DFT results

revPBE predicts that LuS (P63/mmc, No. 194) (remark: doubtful: it includes the strain energy of another functional's geometry) has a relative energy (rocksalt phase = 0) of 74.84 meV per atom.

r2SCAN predicts that AlInO3 (R-3c, No. 167) has a theoretical density of 6.357 g/cc, an average nearest-neighbour interatomic distance of 1.940 angstrom, a unit cell dimension a of 5.172 angstrom, a lattice parameter c of 12.84 angstrom and an average Al-site bond length (6 nearest neighbors) of 1.909 angstrom.

r2SCAN predicts that Zr2GeSiO8 (I-4) has a calculated direct band gap of 4.873 eV.

PBEsol gives MnFe (P4/nmm, No. 129) (+1.5% biaxial strain in the (001) plane) a magnetic moment per atom of 1.49 Bohr magnetons per atom.